Simulation summary

r2SCAN+rVV10 predicts that a neutral N atom on Si's site in H-passivated Si(001)-(2×1) with +1.5% biaxial in-plane strain (2.44 nm² cell) (remark: this method missed its lab check; includes a rearrangement of the surface; the dopant has lost some of that site's bonds) has an E_seg(9→2), negative = favourable of -0.99 eV.